{"formula": "MoZnN2", "sg": "R3m, rhombohedral", "case": "pair: Mo Zn", "xc": "a learned potential", "machine-learned potential energy difference, lowest competing ordering minus the given structure, in cells relaxed by that potential and not by DFT (smallest cells, or any size if clearly below that structure) [meV/atom]": 328}